Calculated properties

crystal  space group  system  theory  remark  result
SiH₃SiHSiH₃ adsorbed on Si-terminated tetragonal WSi₂(112) precovered with 4.0 N(CH₃)₂ per nm²  -  periodic surface cell of 1.24 square nanometres  RPBE//rev-vdW-DF2  the same calculation in rev-vdW-DF2 missed its lab check on clean surfaces  formation energy ΔEf with respect to gaseous SiH₄ and H₂ 1.70 eV; ΔE_ads relative to the clean surface (positive = weaker adsorption) 2.01 eV
wurtzite ZnO with Na on 4.17% of the cation sites and compensating vacancies on 2.08% of the O sites  -  stress-free, one quasi-random Zn46Na2O47 cell, lowest unconstrained path found for polarization reversal in 48 formula units  r2SCAN+rVV10  -  V/N_cation at the transition state 24.17 Å³; c/a ratio in the transition-state geometry 1.601; calculated energy band gap (at the transition state) 1.13 eV
Ge_Si near the SiO₂/Si₃N₄ interface  -  0.9 Å deep in the a-SiO₂ layer measured from interface 2, bonded to 1 N and 3 O  HSE06  one site in one model  total spin magnetisation in charge state -1 1 μ_B; d_min of the Ge atom (bond to O, q = -1) 1.810 Å; intrinsic atomic orbital (IAO) partial charge of Ge in charge state -1 1.14 e; largest atomic Hirshfeld spin population, on Ge, charge state -1 0.52 μ_B
La at the coincidence-site-lattice interface Cu(111)/bcc Ta(110)  -  interfacial solute density of one atom per 0.78 nm², 14:10 surface cells in coincidence at 10.2°, tantalum layer strained by 3.1% and -2.7%  PBEsol  the same calculation in r2SCAN missed its lab check; an idealized interface, with no sites tried inside the Ta; the conductor would break within itself first  effect of solute on work of separation, per solute atom, Rice-Wang (positive = cohesion-enhancing, negative = embrittling), Ta-side fracture surface carrying the solute -1.89 eV
a free-standing (100) film of 8 cation layers cut from polar orthorhombic (Pmn21) HfO2  -  indexed on a 3.4 × 5.1 × 3.8 Å cell, with 2 H2O taken up on each face per 39 Å² cell  LDA on r2SCAN+rVV10 geometries  the same calculation in r2SCAN+rVV10 missed its lab check  surface energy γ (mean of both faces, relative to the crystal and free H2O at 0 K) 0.24 J/m^2; binding energy per adsorbed H₂O relative to the pristine film (negative for favorable binding) -2.212 eV
(111)-oriented germanium in which every top surface atom carries one H atom  -  etch step (*Ge)SiH2F + HF(g) → *GeH + SiH2F2(g) (HF breaking the last Si-Ge back bond), lateral cell size: 1.25 nm²  rev-vdW-DF2//r2SCAN+rVV10  not checked against measurements  reactant adsorption energy (negative if bound) -0.27 eV; E(separated products) − E(separated reactants) -1.03 eV; energy change on forming the adsorbed products from the separated reactants -1.15 eV; desorption energy of the gas-phase product 0.11 eV
interfacial Sc at coincident Mo(001)/TiN(001)  -  on the most open Mo position, 1 solute per 0.79 nm², 8:9 surface-cell ratio, 45° in-plane rotation, TiN under -0.7% and -0.7% strain  r2SCAN  not checked against measurements; an idealized interface, with no sites tried inside the TiN  solute binding energy relative to a substitutional site in bulk Mo, negative if bound -1.35 eV
non-crystalline In–Ga–Zn oxide with [In]:[Ga]:[Zn] = 1:3:6  -  O atom (bonded to 4 Zn; 3.57 Å from the defect) at an O vacancy (charge 0; the missing O was bonded to 1 Ga and 3 Zn; nearest metals Zn at 1.7 Å, Zn at 1.7 Å, Zn at 1.9 Å, Ga at 2.1 Å and Ga at 3.3 Å)  LAK on r2SCAN geometries  such values missed their lab check; a learned potential made the glass  ¹⁷O quadrupole coupling C_Q (eQV_zz/h) -1.33 MHz
hydroxylated α-Al2O3(0001), with 15.3 bridging OH per nm²  -  band of the bend of OH bonded to two Al (the 6th highest in wavenumber of 7 such; 3 modes per cell) at the reacting site before the step O-H* + (O)2MoF4* → (O)3MoF3* + HF (earlier: MoF6 binds at O-H and loses F as HF, then the grafted group loses F as HF to another O-H), 1.4 nm² cell  PBEsol  not checked against measurements; less sure, as it couples to atoms that were held  surface-normal component of the infrared intensity per cell 26 km/mol
GaN  -  Fe–Be defect pair (Fe_Ga–Beᵢ), ground-state configuration in each charge state  HSE06  not checked against measurements  (2+/+) thermodynamic transition level above the valence band edge 1.19 eV; pressure coefficient of ε(+2/+1) − EV -5 meV/GPa; pressure coefficient of the depth of the (+2/+1) charge transition level below the conduction band edge 43 meV/GPa
amorphous SiO₂ surface with an OH density of 4.1 nm⁻²  -  reaction O-H* + O-Mn(EtCp)* → (O)2Mn* + EtCpH (later ligand exchange; following O-H* + Mn(EtCp)2 → O-Mn(EtCp)* + EtCpH; the grafted Mn is bonded to one O and one OH of the surface), 1.45 nm² simulation cell  r2SCAN+rVV10  one patch of a glass that a learned potential made; the reference surface isn't in its lowest form  Bader charge on the reacting O atom in the transition state -1.50 e; Bader charge on the reacting H atom in the transition state 0.45 e; Bader charge on the reacting Mn atom in the transition state 1.43 e
gaseous Hf(OtBu)2  -  name: bis(tert-butoxo)hafnium  binary-encounter-Bethe (BEB) theory on G0W0 levels//ωB97X-D3(BJ)  not checked against measurements  electron-impact total ionization cross section (TICS) at 50 eV 31.1 Å²; electron-impact total ionization cross section (TICS) at 70 eV 32.6 Å²; electron-impact total ionization cross section (TICS) at 100 eV 31.5 Å²; electron-impact total ionization cross section (TICS) at 200 eV 24.9 Å²; electron-impact total ionization cross section (TICS) at 500 eV 14.6 Å²; electron-impact total ionization cross section (TICS) at 1000 eV 8.84 Å²
loss of one I atom from adsorbed MoOI₂ to the surface, forming MoOI* and I*, on Si-terminated Mo₅Si₃(110)  -  -  optB88-vdW//rev-vdW-DF2  this method puts whole depositions too far uphill  reaction energy at infinite separation of the adsorbed species -0.17 eV
amorphous ZrO₂ on an amorphous SiO₂ substrate  -  Si atom (bonded to 3 O at 1.63 to 1.68 Å and 1 Si at 2.58 Å; 1.4 Å from the defect's centre; 2.0 Å into the amorphous SiO2 from the interface) at an O vacancy (charge 0; 3.1 Å into the amorphous SiO2 from the interface) in a stack  r2SCAN ΔSCF on HSE06 geometries  atoms' shifts narrowly missed their lab check; one small model of the interface; the frozen core made Si's shifts 12% too large in test molecules  ΔEB(Si 2p) referenced to the average line position inside the a-SiO₂ layer without the defect -0.50 eV
non-crystalline In–Ga–Zn oxide with [In]:[Ga]:[Zn] = 3:1:1  -  O atom (bonded to 2 In and 1 Ga; 3.14 Å from the defect) at an O vacancy (charge 0; the missing O was bonded to 3 In; nearest metals In at 1.7 Å, In at 1.9 Å, In at 2.0 Å, In at 3.6 Å and Zn at 3.7 Å)  r2SCAN  such values missed their lab check; a learned potential made the glass  ¹⁷O quadrupole coupling C_Q (eQV_zz/h) 4.62 MHz; EFG asymmetry parameter η 0.69
polar Pca2_1 ZrO₂(111) slab between the (0001) faces of two ruthenium electrodes shorted together  -  10 cation layers thick, hcp Ru strained to match the film, abrupt interfaces, single domain, polarization relative to cubic fluorite  RPBE on r2SCAN+rVV10 geometries  the same calculation in r2SCAN+rVV10 missed its lab check; includes any change in the interface's bonding  ΔΦB for electrons (P away from electrode − P toward electrode) -0.22 eV
amorphous ternary oxide containing indium and zinc in a mole ratio of 1 to 3  -  Zn atom (bonded to 3 O; to 4 O without the defect; 1.53 Å from the defect) at an O vacancy (charge 0; the missing O was bonded to 1 In and 3 Zn; nearest metals Zn at 1.5 Å, Zn at 1.5 Å, In at 2.1 Å, Zn at 2.5 Å and Zn at 3.0 Å)  HSE06 on r2SCAN geometries  such values missed their lab check; a learned potential made the glass; it may ionize in a larger cell; the sign means little, as η is near 1  nuclear quadrupole coupling constant C_Q of ⁶⁷Zn 13.5 MHz
Si dangling bond (backed by three C) with added OH near the interface of SiO2 on the polar faces of 4H-SiC (model 3)  -  depth 0.7 Å in the 4H-SiC, SiO₂ on Si-face (0001), interface 1  HSE06  one site in one model; its depth differs with its charge  total spin magnetisation in charge state 0 0.00 μ_B
Ti₂AlN  P6₃/mmc  substitutional Sb on the N site (Sb_N)  r2SCAN  -  Sb Bader charge -1.15 e; magnetic moment on the Sb atom 0 μ_B; relaxation volume 28.8 Å³; closest Sb-Ti contact 2.41 Å; closest Sb-N contact 3.04 Å
c-BN  -  interstitial Cr (Crᵢ), neutral charge state, defect density 1×10²⁰ cm⁻³  r2SCAN + T-matrix and Boltzmann transport  this method missed its lab check; may not be converged in the phonon mesh; rough, as an atom is too loosely held to be harmonic  lattice contribution to thermal conductivity at 300 K including boundary scattering with Lb = 20 nm 45.9 W/mK; lattice contribution to thermal conductivity at 300 K including boundary scattering with Lb = 100 nm 87.9 W/mK; lattice contribution to thermal conductivity at 300 K including boundary scattering with Lb = 1000 nm 121 W/mK
amorphous InGaZnO4 with 6.9 OH per nm²  -  band of the bend of OH bonded to Ga (the lower in wavenumber of 2 such; one mode per cell) at the reacting site before the step O-H* + HfCl4 → O-HfCl3* + HCl, 1.2 nm² cell  rev-vdW-DF2  not checked against measurements; one small patch, and a learned potential made the glass  surface-normal component of the infrared intensity per cell 6.5 km/mol
gaseous YHEt2  -  name: diethylhydridoyttrium  G0W0@ωB97X-D3(BJ)//ωB97X-D3(BJ)  not checked against measurements  ionisation energy of occupied level 7, counted from the highest, degenerate levels grouped 15.3 eV; ionisation energy of occupied level 8, counted from the highest, degenerate levels grouped 15.6 eV; ionisation energy of occupied level 9, counted from the highest, degenerate levels grouped 19.7 eV; ionisation energy of occupied level 10, counted from the highest, degenerate levels grouped 24.0 eV; ionisation energy of occupied level 11, counted from the highest, degenerate levels grouped 31.7 eV
decomposition of adsorbed NbI₅ to adsorbed NbI₄ and adsorbed I on silicon-terminated NbSi₂(10-12) with 13.7 preadsorbed silicon atoms per square nanometer  -  periodic surface cell of 1.53 square nanometres  rev-vdW-DF2  this method missed its lab check on clean surfaces' barriers; the layer has a lower arrangement that the search missed; the barrier may be too high, as the path starts above the reactants' lowest state; no saddle was found on the path  barrier along the proposed path, relative to the gas-phase reactant -2.39 eV; E_max(covered) − E_max(clean) along the proposed path, each referenced to the gas 1.09 eV
gas-phase reaction Ta(CH₃O)₂(OH)₃ + H₂O → Ta(CH₃O)(OH)₄ + CH₃OH  -  -  PW6B95-D3(BJ)//ωB97X-D3(BJ)  the same calculation in ωB97M-V missed its lab check on activation energies; the saddle lies below the separated products  ΔH‡(298 K) relative to separated reactants on the singlet surface -2.2 kJ mol⁻¹